a-In-Ga-O (In:Ga = 1:1) containing an Cl_i defect, Fermi level at the conduction band edge, relative to ½Cl₂
functional: HISS
remark: a learned potential made the glass; not checked against measurements
standard deviation over sites of the formation energy (charge -1): 0.53 eV

bare Ru(0001), band of the N-H stretch of NH bonded to N and two Ru (one mode per cell) at the reacting site after the step N2H4 → NHNH2* + H* (N2H4 dissociates at a bond to H), 1.0 nm² cell
functional: rev-vdW-DF2
remark: such values missed their lab check in r2SCAN+rVV10; the product may have lower forms
harmonic wavenumber: 3294 cm-1

Si-terminated IrSi(011) slab with one Ru atom substituted for Si in its uppermost atomic plane, b < a < c setting
functional: BEEF-vdW on rescaled rev-vdW-DF2 geometries
remark: the same calculation in rev-vdW-DF2 missed its lab check on pure metals
substitution energy (Ru taken from solid Ru, Si returned to solid Si): 2.68 eV

hydroxylated (1̄11) face of monoclinic-phase ZrO₂ bearing 4.5 bridging OH groups per square nanometer, surface O atom (bonded to 2 Zr; accepting an H bond from N; 0.4 Å below the adsorbate-free surface's top heavy atom) beside reacted HfCp(NMe2)3 (turned into C11H24HfN3 (with H from the slab, on O)), at a coverage of 0.75/nm²
functional: r2SCAN ΔSCF on r2SCAN+rVV10 geometries
remark: its lab check passed, but had no case like this; other products may be lower
core-level O 1s binding energy (from the vacuum level of the adsorbate-free surface, calibrated to one measured line): 533.66 eV
core-level O 1s binding-energy shift (relative to the substrate's own line): -1.00 eV
initial-state part of the O 1s shift (relative to the substrate's own line): -0.91 eV
final-state (screening) part of the O 1s shift (relative to the substrate's own line): -0.09 eV